| compound | case | functional | remark | result |
|---|---|---|---|---|
| monoclinic ZrO2 | Mn_Zr defect, charge -1, spin 2, about C1 symmetry, nucleus: Zr with 7 O at 2.05 to 2.28 Å, 3.13 Å from the atom with the most spin | PBEsol on HSE06 geometries | hardly checked against measurements for such a metal; the isotropic part is numerically unsure by about 3 MHz; the isotropic part lacks core polarization | ⁹¹Zr isotropic hyperfine coupling constant -3.69 MHz |
| product complex in the Al(C2H4)(C2H5)2 + NH3 abstraction channel of the gas-phase Al(C2H5)3 + NH2 reaction | in the doublet electronic state | PW6B95-D3(BJ)//ωB97X-D3(BJ) | not checked against measurements | ΔH_298 with respect to the isolated reactants -160.1 kJ/mol |
| OH adsorbed on α-cristobalite SiO2(101) with 4.9 Cl per nm² | coverage 0.61 per nm², intact | rev-vdW-DF2//r²SCAN+rVV10 | not checked against measurements; at best metastable, as a reacted form is lower in r2SCAN+rVV10 | adsorption energy E_ads (negative = exothermic) -0.66 eV |
| individual sulfur atom on otherwise adsorbate-free W2N(001) with a tetragonal β-Mo2N-type lattice | - | transition-state theory on r²SCAN+rVV10 with rev-vdW-DF2's prefactor | this method missed its lab check on barriers; the slab's magnetism may be an artefact; the surface is metastable, as it has a lower form | adatom hop rate per path along the easy diffusion direction at 25 °C 9.4e-10 s⁻¹; adatom hop rate per path along the easy diffusion direction at 100 °C 2e-05 s⁻¹; adatom hop rate per path along the easy diffusion direction at 250 °C 1.7 s⁻¹; adatom hop rate per path along the easy diffusion direction at 400 °C 930 s⁻¹ |
| an adlayer of atomic Si on Ir(100) | 1.19 nm² cell | rev-vdW-DF2 | at best metastable in rev-vdW-DF2 | mean energy of formation per adsorbate from SiH4(g) and H2(g) at 13.4 per nm² -1.34 eV |
| substitutional Pt on the Ta site in amorphous Ta39Al14N47 | site-averaged | RPBE on r²SCAN geometries | not checked against measurements; a learned potential made the glass; some hops don't start from their lowest state; sites were chosen for an easy hop of the host's atom | migration barrier into a neighboring Ta vacancy 1.12 eV |
| otherwise H-covered InN(0001)-2×2 with N adatoms | reaction SiH3* + H* → SiH4(g) (recombinative desorption) at an adatom and the nearest rest atom (N-SiH3 and In-H), 1.30 nm² cell | r²SCAN+rVV10 | not checked against measurements; the reference surface relaxed to a lower form | pre-desorption reaction energy (to adsorbed products) 2.80 eV |
| amorphous In-Ga oxide (In:Ga = 2:1) | O atom (bonded to 3 In and 1 Ga; 4.00 Å from the defect) at an O vacancy holding one H (charge -1; as H on metal; the missing O was bonded to 4 In; nearest metals In at 2.1 Å, In at 2.2 Å, In at 2.3 Å, In at 2.4 Å and Ga at 2.7 Å) | r²SCAN | such values missed their lab check; a learned potential made the glass; it may ionize in a larger cell; metals trap two of the electrons, and in HSE06 such forms are almost never as stable as charge +1 | oxygen-17 quadrupolar coupling C_Q -2.44 MHz; asymmetry parameter of the nuclear quadrupole interaction 0.75 |